- wurtzite GaN (P6_3mc, No. 186), Mg_{Ga}–Mn_{Ga} complex, charge -1, spin 2, about Cs symmetry, nucleus: N with 1 Mn at 1.89 Å, 2 Ga at 1.92 Å and 1 Mg at 2.09 Å, 1.89 Å from the atom with the most spin: r²SCAN on HSE06 geometries ¹⁴N nuclear quadrupole coupling constant -1.53 MHz, net spin within the atom's Voronoi cell -0.037 electrons
- c-BN, point defect B_{N}, charge +1, spin 1/2, about Cs symmetry, nucleus: N with 4 B at 1.52 to 1.58 Å, 2.64 Å from the atom with the most spin, mean of 2 alike: PBEsol on HSE06 geometries (remark: the ground state is unsure; the sign means little, as η is near 1) ¹⁴N nuclear quadrupole coupling constant 0.31 MHz
- wurtzite AlN (P6_3mc, No. 186), C_{N}–Sc_{Al} complex, charge 0, spin 1/2, about C3v symmetry, nucleus: N with 4 Al at 1.88 to 1.90 Å, 3.16 Å from the atom with the most spin, mean of 6 alike: r²SCAN on HSE06 geometries ¹⁴N nuclear quadrupole coupling constant -0.28 MHz, net spin within the atom's Voronoi cell 0.000 electrons